Relaxed structures from a DFT study of C on N's site next to C on N's site in BN (P63/mmc); at the measured lattice

They can include metastable forms, forms that only their symmetry keeps from distorting, and reference structures, such as a clean host or a free molecule. Many lattices were held, and may come from another functional. Learned potentials proposed many of the starting structures, and made any amorphous part.

A supercell with the defect (84 B, 2 C and 82 N atoms, charge +1, net moment 1 μB), relaxed in HSE06:
168
Lattice="-8.764 6.5056 -6.661 -8.764 6.5056 6.661 8.764 6.5056 -6.661" pbc="T T T"
N -1.279 13.764 -11.654
C 0.019 11.592 -11.648
B -1.327 12.341 -11.65
B -1.248 9.389 -8.356
N -2.5 10.113 -8.362
N 0.004 10.112 -8.359
B -2.501 11.56 -8.353
B 0.004 11.559 -8.354
N -1.248 12.281 -8.363
B -6.257 9.39 -8.325
B -3.754 9.39 -8.346
B 1.257 9.389 -8.348
B 3.761 9.39 -8.333
N -5.004 10.113 -8.336
N 2.508 10.113 -8.345
B -5.004 11.558 -8.332
N -6.256 12.281 -8.321
N -3.752 12.281 -8.341
B -6.255 13.726 -8.316
B -3.752 13.727 -8.333
B -1.248 13.729 -8.348
N -5.004 14.45 -8.32
N -2.5 14.45 -8.34
B -5.003 15.895 -8.318
N -6.256 16.618 -8.305
N -6.214 5.083 -4.994
N -3.732 5.076 -4.998
N -1.249 5.077 -4.998
N 1.236 5.078 -4.998
N 3.72 5.081 -4.996
N 6.195 5.104 -4.991
B -7.424 5.848 -4.991
B -4.966 5.806 -4.997
B -2.489 5.803 -4.998
B -0.007 5.804 -4.998
B 2.474 5.806 -4.997
B 4.948 5.824 -4.994
N -4.987 7.249 -4.998
N -2.495 7.248 -4.999
N -0.005 7.249 -4.998
N 2.485 7.249 -4.997
N -7.479 7.27 -4.994
N 4.978 7.26 -4.996
B -8.761 7.964 -4.994
B -6.227 7.987 -4.997
B -3.738 7.974 -4.998
B -1.249 7.973 -4.998
B 1.239 7.975 -4.998
B 3.727 7.977 -4.997
B 6.229 7.981 -4.995
N -8.763 9.397 -4.995
N -6.241 9.418 -4.998
N -3.745 9.416 -4.999
N -1.251 9.418 -4.998
N 1.243 9.418 -4.998
N 3.737 9.415 -4.997
B -10.024 10.116 -4.996
B -7.5 10.118 -4.997
B -4.991 10.138 -4.998
B -2.497 10.14 -4.998
B -0.004 10.141 -4.998
B 2.49 10.141 -4.997
N -10.02 11.555 -4.997
N -7.501 11.555 -4.997
N -4.996 11.578 -4.998
N -2.499 11.584 -4.998
N -0.002 11.585 -4.998
B -8.755 12.257 -4.996
B -6.249 12.282 -4.997
B -3.747 12.304 -4.998
B -1.251 12.307 -4.998
N -8.755 13.698 -4.995
N -6.248 13.729 -4.996
N -3.75 13.748 -4.997
N -1.251 13.751 -4.997
B -10.025 14.362 -4.994
B -7.493 14.43 -4.995
B -4.995 14.464 -4.996
B -2.498 14.473 -4.997
C -10.024 15.886 -4.99
N -7.465 15.884 -4.993
N -4.988 15.915 -4.995
B -8.693 16.592 -4.989
B -6.219 16.639 -4.994
B -2.5 2.885 -1.657
B 0.004 2.885 -1.652
N -3.752 3.607 -1.665
N -1.248 3.607 -1.652
N 1.256 3.607 -1.656
B -6.255 5.053 -1.679
B -3.752 5.053 -1.663
B -1.248 5.053 -1.653
B 1.256 5.053 -1.657
N -7.508 5.776 -1.691
N -5.004 5.776 -1.668
N -2.5 5.776 -1.652
B -7.508 7.223 -1.68
B -5.005 7.221 -1.661
N -8.76 7.944 -1.687
N -6.256 7.944 -1.668
B -11.264 9.391 -1.673
B -8.76 9.391 -1.678
B -6.256 9.39 -1.665
N -12.516 10.113 -1.664
N -10.012 10.113 -1.679
N -7.508 10.112 -1.674
N -5.004 10.113 -1.654
B -12.516 11.558 -1.667
B -10.012 11.558 -1.678
B -7.508 11.558 -1.674
B -5.004 11.558 -1.658
N -13.768 12.281 -1.661
N -11.264 12.281 -1.679
N -8.76 12.281 -1.683
N -6.256 12.281 -1.67
B -13.769 13.727 -1.668
B -11.265 13.726 -1.685
B -8.759 13.725 -1.687
B -6.255 13.726 -1.675
B -3.752 13.727 -1.658
N -15.02 14.45 -1.66
N -12.516 14.45 -1.684
N -10.012 14.45 -1.698
N -7.508 14.45 -1.689
N -5.004 14.45 -1.67
N 0.004 5.776 -1.649
B -2.5 7.22 -1.646
B 0.004 7.22 -1.645
N -3.752 7.944 -1.646
N -1.248 7.944 -1.634
N 1.256 7.944 -1.641
B -3.754 9.39 -1.644
B -1.248 9.389 -1.635
B 1.257 9.389 -1.642
N -2.5 10.113 -1.628
N 0.004 10.112 -1.631
B -15.019 11.558 -1.649
B -2.501 11.559 -1.637
B 0.004 11.559 -1.636
N -3.752 12.281 -1.649
N -1.248 12.281 -1.627
B -1.248 13.728 -1.642
N -2.5 14.45 -1.65
N -2.52 2.908 1.664
B -3.777 3.622 1.664
N -6.269 5.079 1.664
N -3.775 5.059 1.664
B -7.519 5.802 1.664
B -5.019 5.793 1.664
B -2.522 5.755 1.664
N -7.517 7.246 1.664
N -5.014 7.244 1.665
N -2.522 7.195 1.665
B -8.768 7.969 1.664
B -6.272 7.969 1.664
B -3.77 7.956 1.666
N -11.26 9.412 1.664
N -8.77 9.413 1.664
N -6.282 9.413 1.664
N -3.793 9.417 1.667
B -12.5 10.137 1.664
B -10.014 10.138 1.664
B -7.529 10.139 1.664
B -5.048 10.142 1.665
B -2.583 10.17 1.67
N -7.508 5.776 5.024
B -7.508 7.223 5.013
N -8.76 7.944 5.019
